Simulation summary

HSE06 on r2SCAN geometries run on wurtzite CdS (P63mc) with Al on 6.25% of the Cd sites (1.2×10²¹ cm⁻³), periodic array of neutral dopants, at the undoped r2SCAN+rVV10 lattice, no spin-orbit coupling (remark: this method missed its lab check; the Fermi level is uncertain) finished: E_F − E_V = 3.408 eV, shift of the absorption edge to higher energy = 1.451 eV
LAK on r2SCAN geometries run on BP (F-43m) with Sn on 3.12% of the B sites (1.3×10²¹ cm⁻³), periodic array of neutral dopants, at the undoped r2SCAN lattice, no spin-orbit coupling (remark: the same calculation in HSE06 missed its lab check) finished: E_F − E_V = 1.870 eV, electron optical effective mass = 0.417 m₀, bare plasma frequency ω_p = 2.10 eV
LAK on r2SCAN geometries run on ZnS in the cubic F-43m structure with 3.12% of the S atoms replaced by Cl (8.0×10²⁰ cm⁻³), periodic array of neutral dopants, at the undoped r2SCAN lattice, no spin-orbit coupling (remark: the same calculation in HSE06 missed its lab check; the sampled k-points may miss some valleys) finished: E_F − E_V = 4.051 eV, shift of the absorption edge to higher energy = 0.976 eV, electron optical effective mass = 0.486 m₀, bare plasma frequency ω_p = 1.51 eV
r2SCAN run on cubic SrTiO3 (Pm-3m) with Cl on 4.17% of the O sites (2.1×10²¹ cm⁻³), periodic array of neutral dopants, at the undoped r2SCAN lattice, no spin-orbit coupling (remark: the same calculation in HSE06 missed its lab check; forms that distort the whole host were lower; the Fermi level is uncertain) finished: E_F − E_V = 2.604 eV
r2SCAN run on wurtzite CdSe (P6₃mc) in which 1.39% of the Se sites hold Cl, a dopant density of 2.4×10²⁰ cm⁻³, periodic array of neutral dopants, at the undoped r2SCAN+rVV10 lattice, no spin-orbit coupling (remark: the same calculation in HSE06 missed its lab check) finished: E_F − E_V = 1.910 eV, shift of the absorption edge to higher energy = 0.881 eV, electron optical effective mass = 0.263 m₀, bare plasma frequency ω_p = 1.13 eV
TASK on r2SCAN geometries run on AlSb (F-43m) with S on 6.25% of the Sb sites (1.1×10²¹ cm⁻³), periodic array of neutral dopants, at the undoped r2SCAN+rVV10 lattice, no spin-orbit coupling (remark: the same calculation in HSE06 missed its lab check; the band is ill-defined, so it's taken as rigid; dopant states pin the Fermi level, so the carrier count is an estimate) finished: E_F − E_V = 2.237 eV
HSE06 on r2SCAN geometries run on hexagonal ZnO (P63mc) with As substituting for 2.78% of the Zn atoms (1.2×10²¹ cm⁻³), periodic array of neutral dopants, at the undoped r2SCAN lattice, site symmetry m, no spin-orbit coupling (remark: this method missed its lab check; another form is close in energy, and other methods may prefer it) finished: E_F − E_V = 3.650 eV, shift of the absorption edge to higher energy = 1.281 eV, electron optical effective mass = 0.476 m₀, bare plasma frequency ω_p = 1.85 eV
TASK on r2SCAN geometries run on Si3Ge:As (P-4m2, [As] = 3.8×10²⁰ cm⁻³, 1.04% of Si sites), ordered alloy, periodic array of neutral dopants, site beside 2 Si and 2 Ge, at the undoped r2SCAN lattice, site symmetry mm2, no spin-orbit coupling (remark: the same calculation in HSE06 missed its lab check; another form is close in energy, and other methods may prefer it; the sampled k-points may miss some valleys) finished: E_F − E_V = 1.079 eV, electron optical effective mass = 0.441 m₀, bare plasma frequency ω_p = 1.08 eV
TASK on r2SCAN geometries run on Mo_Zn-doped Zn2SnO4 (P4122) at 3.12% Zn-site occupancy, 7.7×10²⁰ cm⁻³, periodic array of neutral dopants, site beside 6 O, at the undoped r2SCAN lattice, no spin-orbit coupling (remark: the same calculation in HSE06 missed its lab check) finished: E_F − E_V = 3.766 eV, shift of the absorption edge to higher energy = 0.858 eV, electron optical effective mass = 0.424 m₀, bare plasma frequency ω_p = 1.58 eV
TASK on r2SCAN geometries run on α-phase Ga2O3 (space group R-3c) with 3.12% of the Ga atoms replaced by Ge (1.3×10²¹ cm⁻³), periodic array of neutral dopants, at the undoped r2SCAN lattice, no spin-orbit coupling (remark: the same calculation in HSE06 missed its lab check) finished: E_F − E_V = 5.637 eV, electron optical effective mass = 0.449 m₀, bare plasma frequency ω_p = 1.99 eV
LAK on r2SCAN geometries run on anatase TiO2 (I41/amd) with Cl/(Cl+O) = 3.12% (1.8×10²¹ cm⁻³), periodic array of neutral dopants, at the undoped r2SCAN lattice, site symmetry m, no spin-orbit coupling (remark: the same calculation in HSE06 missed its lab check; the Fermi level is uncertain) finished: E_F − E_V = 3.349 eV
r2SCAN run on GaP (F-43m) with Te on 6.25% of the P sites (1.5×10²¹ cm⁻³), periodic array of neutral dopants, at the undoped r2SCAN lattice, no spin-orbit coupling (remark: the same calculation in HSE06 missed its lab check; the sampled k-points may miss some valleys) finished: E_F − E_V = 2.122 eV, electron optical effective mass = 0.396 m₀, bare plasma frequency ω_p = 2.32 eV
HSE06 on r2SCAN geometries run on Sb-substituted rutile GeO2 (P42/mnm) ([Sb] = 2.2×10²¹ cm⁻³, 6.25% of Ge sites), periodic array of neutral dopants, at the undoped r2SCAN lattice, no spin-orbit coupling (remark: this method missed its lab check) finished: E_F − E_V = 5.013 eV, shift of the absorption edge to higher energy = 1.596 eV, electron optical effective mass = 0.517 m₀, bare plasma frequency ω_p = 2.44 eV
LAK on r2SCAN geometries run on InN (P63mc) with Se on 2.78% of the N sites (8.9×10²⁰ cm⁻³), periodic array of neutral dopants, at the undoped r2SCAN lattice, no spin-orbit coupling (remark: the same calculation in HSE06 missed its lab check) finished: E_F − E_V = 1.878 eV, shift of the absorption edge to higher energy = 1.686 eV, electron optical effective mass = 0.413 m₀, bare plasma frequency ω_p = 1.72 eV
r2SCAN run on Cl_O-doped rutile-type GeO2 (P42/mnm) at 1.04% O-site occupancy (7.5×10^20 cm^-3), periodic array of neutral dopants, at the undoped r2SCAN lattice, no spin-orbit coupling (remark: the same calculation in HSE06 missed its lab check) finished: E_F − E_V = 3.323 eV, shift of the absorption edge to higher energy = 1.022 eV, electron optical effective mass = 0.421 m₀, bare plasma frequency ω_p = 1.56 eV
LAK on r2SCAN geometries run on Cl_O-doped cubic SrTiO3 (Pm-3m) at 2.08% O-site occupancy (1.0×10^21 cm^-3), periodic array of neutral dopants, at the undoped r2SCAN lattice, no spin-orbit coupling (remark: the same calculation in HSE06 missed its lab check; forms that distort the whole host were lower) finished: E_F − E_V = 2.757 eV, electron optical effective mass = 0.776 m₀, bare plasma frequency ω_p = 1.36 eV
r2SCAN run on As-doped InGaZnO4 (R3m, 11.1% of Zn sites substituted, 1.4×10²¹ cm⁻³), crystal with Ga and Zn in separate layers, periodic array of neutral dopants, at the undoped r2SCAN lattice, site symmetry 1, no spin-orbit coupling (remark: the same calculation in HSE06 missed its lab check; another form is close in energy, and other methods may prefer it) finished: E_F − E_V = 3.096 eV, shift of the absorption edge to higher energy = 1.360 eV, electron optical effective mass = 0.498 m₀, bare plasma frequency ω_p = 1.94 eV
r2SCAN run on MgZnO2 (Pmc21) with H on 1.56% of the O sites (6.6×10²⁰ cm⁻³), ordered alloy, periodic array of neutral dopants, site beside 2 Mg and 2 Zn, at the undoped r2SCAN lattice, site symmetry m, no spin-orbit coupling (remark: the same calculation in HSE06 missed its lab check; another form is close in energy, and other methods may prefer it; the Fermi level is uncertain) finished: E_F − E_V = 3.387 eV, shift of the absorption edge to higher energy = 0.736 eV
TASK on r2SCAN geometries run on MgZnO2 (Pmc21) with 6.25% of the Zn sites occupied by Ta (1.3×10²¹ cm⁻³), ordered alloy, periodic array of neutral dopants, at the undoped r2SCAN lattice, site symmetry m, no spin-orbit coupling (remark: the same calculation in HSE06 missed its lab check; another form is close in energy, and other methods may prefer it; the band is ill-defined, so it's taken as rigid; dopant states pin the Fermi level, so the carrier count is an estimate) finished: E_F − E_V = 4.899 eV, shift of the absorption edge to higher energy = 1.127 eV
LAK on r2SCAN geometries run on AlSb (F-43m) with Te on 6.25% of the Sb sites (1.1×10²¹ cm⁻³), periodic array of neutral dopants, at the undoped r2SCAN+rVV10 lattice, no spin-orbit coupling (remark: the same calculation in HSE06 missed its lab check; the sampled k-points may miss some valleys) finished: E_F − E_V = 1.909 eV, electron optical effective mass = 0.423 m₀, bare plasma frequency ω_p = 1.87 eV
TASK on r2SCAN geometries run on Br-substituted ZnSe (F-43m, 1.56% Br occupancy on the Se site, 3.4×10²⁰ cm⁻³), periodic array of neutral dopants, at the undoped r2SCAN lattice, no spin-orbit coupling (remark: the same calculation in HSE06 missed its lab check) finished: E_F − E_V = 3.540 eV, shift of the absorption edge to higher energy = 0.809 eV, electron optical effective mass = 0.324 m₀, bare plasma frequency ω_p = 1.21 eV
TASK on r2SCAN geometries run on MgZnO2 (Pmc21) with 6.25% of the Mg sites occupied by Al (1.3×10²¹ cm⁻³), ordered alloy, periodic array of neutral dopants, at the undoped r2SCAN lattice, no spin-orbit coupling (remark: the same calculation in HSE06 missed its lab check) finished: E_F − E_V = 4.675 eV, shift of the absorption edge to higher energy = 0.908 eV, electron optical effective mass = 0.516 m₀, bare plasma frequency ω_p = 1.88 eV